Computed values

near-interface Si vacancy, SiO2 on relaxed (001) Si0.5Ge0.5, 1.8 Å into the Si0.5Ge0.5 from interface 2, at a site bonded to 1 Ge + 1 O + 2 Si by HSE06 (remark: one site in one model; not converged with the cell's size; this method missed its lab check) => vertical transition level relative to the valence band maximum of Si0.5Ge0.5, q = -1 → -2 0.83 eV, Franck-Condon relaxation energy in charge state -2 after the vertical transition from -1 0.14 eV, vertical transition level relative to the valence band maximum of Si0.5Ge0.5, q = -2 → -1 0.49 eV, Franck-Condon relaxation energy in charge state -1 after the vertical transition from -2 0.20 eV, ΔQ between the relaxed geometries of charge states -1 and -2 4.0 amu^½ Å